Calculated properties

According to DD-PBE0 on HSE06 geometries, F on O's site next to P on Si's site in Si2N2O (space group Cmc21) (charge +1, spin 1/2, about C1 symmetry, nucleus: Si with 1 O at 1.61 Å and 3 N at 1.71 to 1.76 Å, 3.07 Å from the atom with the most spin) has a Voronoi atomic spin population ρ of 0.008 electrons.

At the LAK on r2SCAN geometries level, an H atom (of a hydroxyl; nearest O at 1.003 and 1.68 Å; its O has In at 2.12 Å (which has 6 O), In at 2.24 Å (4 O), In at 2.50 Å (6 O)) at interstitial H (charge -1; as a hydroxyl; nearest metals Zn at 2.4 Å, In at 2.6 Å, In at 2.9 Å, In at 3.0 Å and In at 3.0 Å) in amorphous In-Zn-O with In:Zn = 5:1 (remark: such values missed their lab check, which had only other elements; a learned potential made the glass; the structure isn't a minimum in HSE06; it may ionize in a larger cell; metals trap two of the electrons, and in HSE06 such forms are almost never as stable as charge +1; includes a lasting rearrangement of the glass) shows a ²H quadrupole coupling C_Q (eQV_zz/h) of 0.184 MHz and a η (EFG) of 0.05.

According to r2SCAN+rVV10//rev-vdW-DF2, the reaction Zr(N(CH3)2)3(Cp)* → Zr(N(CH3)2)2(Cp)* + N(CH3)2* on Al-terminated D023-ZrAl3(110) (remark: the same calculation in rev-vdW-DF2 missed its lab check) has an E_TS − E_IS, with the adsorbed reactant as initial state of 0.20 eV and a transition-state energy relative to the gas-phase reactant of -1.63 eV.

According to r2SCAN, hydrogen diffusion along the [1̄11]-tilt Σ13 (431) symmetric grain boundary in bcc Mo (remark: this method missed its lab check) has a solute segregation energy from the preferred site in bulk molybdenum (negative for binding) of -0.78 eV.

At the HSE06 level, interstitial H near the interface of Al2O3 on Ge(001) (1.8 Å into the amorphous Al2O3 from interface 1, the upper (001) face of Ge against Al2O3, bonded to 1 O at charge +1, bonded to 1 O at charge -1) (remark: one site in one model; the H stays a proton, with its electrons on the stack's own atoms) shows a net spin moment, q = -1 of 0.00 Bohr magnetons, a nearest-neighbor distance of the H atom, to O, charge state -1 of 1.018 angstrom and an intrinsic atomic orbital (IAO) partial charge of H in charge state -1 of 0.39 e.

According to r2SCAN+rVV10, a single Hf adatom on Au(111) has a shortest distance to an Au atom at the transition state of the lowest-barrier hop of 2.51 angstrom, an elevation above the unadsorbed surface's outermost atom at the activated state of the easiest hop of 1.67 angstrom, a Bader partial charge at the lowest-barrier hop's transition state of 1.61 e and a Hirshfeld spin moment (absolute value) of the diffusing adatom at the top of the lowest hopping barrier of 0.00 Bohr magnetons.

According to r2SCAN+rVV10, a surface Si atom (bonded to 4 Si; 1.9 Å below the adsorbate-free surface's top heavy atom; one of 2 alike) beside reacted AlMe3 (split into C2H6Al (on Si) and CH3 (on Si)) on clean Si(111)-(2×2) adatom–rest-atom surface (adsorbate coverage of 0.65 per nm²) (remark: the real surface's full reconstruction is left out; other products may be lower) has a shortest Si-Si bond distance of 2.37 angstrom and a longest Si–Si bond of 2.41 angstrom.

According to a mean-field microkinetic model on rev-vdW-DF2 (worse than guessing on published processes), thermal ALD cycle Pt(CH₂CHCH₂)₂/purge/O₂/purge/H₂/purge for Pt growth on Pt(111) (doses: 10 Pa for 2 s then 100 Pa for 10 s then 100 Pa for 10 s, with 5 s purges) (remark: this model missed its lab check; the precursor already loosens a ligand as it lands; the model has no sink for the precursor's carbon, so any that stays limits growth; unlimited, CVD-like growth from an endless supply of gas, with solid C favoured) has a net Pt atom uptake per ALD cycle at 100 °C of 58 atoms/nm², a net Pt atom uptake per ALD cycle at 200 °C of 19000 atoms/nm² and a net Pt atom uptake per ALD cycle at 400 °C of 20 atoms/nm².

According to ωB97M-V//ωB97X-D3(BJ), the gas-phase dissociative electron attachment e⁻ + CoCp(thf) → Co(thf)⁻ (as loosely held pieces) + Cp (thf: tetrahydrofuran) (remark: not checked against measurements) has a thermodynamic threshold (T = 0 K) of 2.86 eV.

According to r2SCAN, rock salt AlN with P on 2.08% of the anion sites (no applied stress or strain, modeled with an Al₄₈PN₄₇ cell) (remark: not checked against measurements) has an a-axis lattice parameter of 4.066 angstrom.

According to transition-state theory on HSE06-D3(BJ)//r2SCAN+rVV10, the ligand transfer F* + BCl3 → Cl* + BFCl2, which hands Cl to a top Li atom (originally bonded to 5 F) on LiF (100) (cell area 1.18 nm²) (remark: r2SCAN+rVV10 missed its lab check on barriers; a lower path may exist; the saddle may be that of another motion) has a log10 of the surface reaction rate constant in s⁻¹ at 150 °C, from the adsorbed state of 6.2, a log10 of the surface reaction rate constant in s⁻¹ at 250 °C, from the adsorbed state of 7.4 and a log10 of the surface reaction rate constant in s⁻¹ at 350 °C, from the adsorbed state of 8.3.

At the r2SCAN+rVV10 level, an unsupported 6-cation-layer Hf₀.₅Zr₀.₅O₂ (101) slab cleaved from the tetragonal P42/nmc phase ((hkl) relative to a 3.6 Å × 3.6 Å × 5.2 Å cell, planes alternately Hf and Zr, adsorbate-free, 1 Be on Hf sites with 1 V_O per 45 Å² cell, dopants in the first cation layer) (remark: not checked against measurements; the doped film is only metastable) shows a mean change on doping in the bond vectors of cation layer 1, counted from the face near the dopants of 0.76 angstrom, a mean change on doping in the bond vectors of cation layer 2, counted from the face near the dopants of 0.22 angstrom, a mean change on doping in the bond vectors of cation layer 3, counted from the face near the dopants of 0.05 angstrom, a mean change on doping in the bond vectors of cation layer 4, counted from the face near the dopants of 0.02 angstrom, a mean change on doping in the bond vectors of cation layer 5, counted from the face near the dopants of 0.01 angstrom and a mean change on doping in the bond vectors of cation layer 6, counted from the face near the dopants of 0.01 angstrom.

At the HSE06 on r2SCAN+rVV10 geometries level, 2H-WSe2 (P63/mmc) with Os on 4.17% of the W sites (6.7×10²⁰ cm⁻³) (bulk layered crystal, periodic array of neutral dopants, at the undoped r2SCAN+rVV10 lattice, site symmetry mm2, no spin-orbit coupling) (remark: not checked against measurements) shows a doping-induced shift of the lowest level of the split conduction band edge of -0.144 eV, a spectral weight of the lowest CBM-derived level of 25 %, an energy shift on doping of the second-lowest component of the split conduction band minimum of -0.088 eV, a spectral weight of the first excited sublevel of the split conduction band minimum (CBM) of 21 %, an energy change from undoped to doped crystal for the third-lowest sublevel of the conduction band minimum of -0.003 eV and a SW of the third-lowest conduction-band-edge sublevel of 28 %.

At the rev-vdW-DF2 level, the MgO(100)-supported Bi_6 cluster (bare support) (most stable configuration found, no reaction with the surface) (remark: the same calculation in r2SCAN+rVV10 missed its lab check) shows a cluster binding energy per atom vs. separated adatoms on the surface (positive = bound) of 1.84 eV, an energy to remove one atom from the cluster as an isolated adatom of 2.31 eV, a per-atom atomization energy of the supported cluster, to free atoms and the bare surface of 2.36 eV, a binding energy relative to separate adsorbed clusters of 4 and 2 atoms (positive if bound) of 1.08 eV and a binding energy relative to separate adsorbed clusters of 3 and 3 atoms (positive if bound) of 1.92 eV.

At the PBEsol level, GaSb (space group No. 216) (tensile loading in the [100] direction, uniaxial stress state) shows a true stress at 1% elongation of 0.59 GPa, a true stress at 2.5% elongation of 1.50 GPa, a true stress at 5% elongation of 3.06 GPa, a true stress at 7.5% elongation of 4.63 GPa, a true stress at 10% elongation of 6.12 GPa and a true stress at 12.5% elongation of 7.54 GPa.

According to RPBE on r2SCAN+rVV10 geometries, wurtzite AlN(0001) sandwiched between short-circuited Ru(0001) electrodes (8 cation planes thick, hcp Ru strained to fit the film, abrupt single-domain model, with 1 N added for each outermost cation at its top interface) (remark: not checked against measurements; such voltages were far off in lab checks, mostly with the wrong sign) has a built-in voltage V_bi (top minus bottom electron barrier, D = 0) of 0.08 V.

At the PBEsol on r2SCAN geometries level, F on C's site (2.1 Å into the electrode from the electrode's outer plane; nearest its centre are F at 0.0 Å, Ti at 2.1 Å and Ti at 2.1 Å) in a stack of monoclinic HfO2(001) between Ti3AlC(001) electrodes (remark: atoms' shifts narrowly missed their lab check; one small model of the interface; includes a wider rearrangement of the stack; the stack's own moments are left out) shows an initial-state ΔBE(Ti 2p) due to the defect (single atom, 3rd highest ΔBE of 3 site types 2.1 Å from defect center) of 0.08 eV, an initial-state Ti 2p shift from the defect for the 2nd highest-valued of 3 atom sorts at 2.1 Å from the defect's centre, averaged over 2 atoms of 0.16 eV, an initial-state Ti 2p binding-energy shift caused by the defect (mean over 2 atoms 2.1 Å from the defect's centre, the highest in value of 3 sorts there) of 0.23 eV, a defect-induced initial-state ΔE_B(Ti 2p) for one atom at a distance of 3.2 Å from the defect center of 0.41 eV, an initial-state ΔBE(Al 2p) due to the defect (single atom, 3rd highest ΔBE of 3 site types 3.5 Å from defect center) of -0.09 eV and an initial-state Al 2p shift from the defect for the 2nd highest-valued of 3 atom sorts at 3.5 Å from the defect's centre, averaged over 4 atoms of 0.04 eV.

According to LAK on r2SCAN geometries, an O atom (bonded to 3 In and 1 Ga; 3.30 Å from the defect) at an O vacancy with one H 4.2 Å away (charge -1; as H on metal; the missing O was bonded to 2 In and 2 Ga; the metals nearest to the vacant site are In at 1.6 Å, Zn at 1.8 Å, Ga at 1.9 Å, Ga at 3.1 Å and Ga at 3.6 Å) in non-crystalline In–Ga–Zn oxide with [In]:[Ga]:[Zn] = 2:3:1 (remark: such values missed their lab check; a learned potential made the glass; it may ionize in a larger cell; metals trap two of the electrons, and in HSE06 such forms are almost never as stable as charge +1) has a ¹⁷O quadrupole coupling constant (C_Q) of -1.74 MHz.

According to ωB97M-V/SMD//B3LYP-D4 with no outer waters, [Mg(C₄H₃O₆)(H₂O)₄]− in water (octahedral, singlet, ligand bound by 1 alcohol O and 1 alcohol OH, protonated at coordinated alcohol O; ligand, in any protonation state: L-tartrate) has an E_HOMO of -8.639 eV, an E_LUMO (possibly a diffuse state) of 0.564 eV, an implicit-solvent free energy of solvation of -563.5 kJ mol⁻¹ and a total dipole moment (COM origin) of 32.28 D.

According to B3LYP-D4/C-PCM, the intermediate in the aqueous cleavage of the Si-O bond of SiH3-OH by acid hydrolysis with H3O⁺ (3 further explicit waters, etchant at 1 mol/L, associative path; at this point: adduct) has an internuclear distance of the scissile Si–O bond to the leaving group of 2.222 angstrom.

At the TASK on r2SCAN geometries level, Si₃Ge (space group P-4m2) in which Bi replaces 1.56% of the Ge atoms (1.9×10²⁰ cm⁻³) (ordered alloy, periodically repeated neutral dopants, lattice constants fixed at the undoped r2SCAN values, no SOC) (remark: not checked against measurements; the sampled k-points may miss some valleys) shows a Fermi energy above the conduction band edge for jellium doping of the pure host to the same electron density of 0.269 eV.

According to HISS, V_O with added F near the a-HfO₂/a-SiO₂ interface (2.0 Å into the a-HfO₂ from interface 1) (remark: one site in one model; a nearby site is lower; a lower state of another sort isn't counted; not checked against measurements) has an energy gain on capture of a free F atom (positive if bound) without change of the charge state +1 of 7.28 eV.

At the r2SCAN-D4/SMD//B3LYP-D4 level, rupture of the silicon–carbon bond of the low-k organosilicate model compound Si(OH)₃-CH₃ by HF in an aqueous medium (6 extra explicit H2O, [etchant] = 1 M, associative alternative to the lowest pathway found) (remark: this method missed its lab check) shows a Gibbs energy of activation at 25 °C taken as the largest increase from the reactants or any preceding minimum of 150.9 kJ mol⁻¹.

According to ωB97M-V/C-PCM//B3LYP-D4, the aqueous cleavage of the Si-O bond of SiF3-OSiH3 (a cluster model of SiO2) by water (helped by acetic acid) (3 further explicit waters, etchant at 1 mol/L, associative path) (remark: this method missed its lab check) has a Gibbs free energy of the reactant complex relative to the separated reactants at 25 °C of 28.1 kJ mol⁻¹, a free-energy difference at 25 °C (first intermediate, an adduct, minus separated reactants) of 21.1 kJ mol⁻¹, a ΔG of TS2 vs. separated reactants (Si–O formation, 25 °C) of 38.2 kJ mol⁻¹, a Gibbs energy ΔG of the 2nd intermediate (addition complex) relative to the infinitely separated reactants at 25 °C of 14.5 kJ mol⁻¹, a Gibbs energy ΔG of transition state 3 (involving 2 hydrogen transfers) at 25 °C referenced to the reactants at infinite separation of 30.8 kJ mol⁻¹ and a Gibbs energy ΔG at 25 °C of the third intermediate (an adduct) referenced to infinitely separated reactants of 27.3 kJ mol⁻¹.